Calculated properties

## WRu2Al (Fm-3m)
PET-OMAD-S (machine-learned potential) results
shear modulus (Hill average): 59.03 GPa
Young's modulus (Hill average): 164.6 GPa
elastic constant C11: 281.2 GPa
elastic constant C12: 248.5 GPa
elastic constant C44: 128.6 GPa
Poisson's ratio (Hill average): 0.394